[hybrid DFT (HSE06)] alpha-quartz GeO2 in P3121, indium interstitial, in the lowest-lying minimum on its diffusion path (remark: a rival form or path lies close; not checked against measurements): relaxation volume (charge +3, Fermi level at the valence band top) = 0.2 Å³, relaxation volume (charge +3, Fermi level at the conduction band bottom) = 27.2 Å³
[DD-r2SCAN] α-quartz O2Si in P3221, lithium–boron defect pair (Li_i–B_Si), most stable geometry for each charge state (remark: not checked against measurements): relaxation volume (charge 0) = -10.3 Å³, slope of the formation energy with tensile biaxial strain in the (001) plane (charge 0) = 28 meV/%, slope of the formation energy with tensile strain under uniaxial stress along [100] (charge 0, minimum over orientations) = 0 meV/%, slope of the formation energy with tensile strain under uniaxial stress along [100] (charge 0, maximum over orientations) = 18 meV/%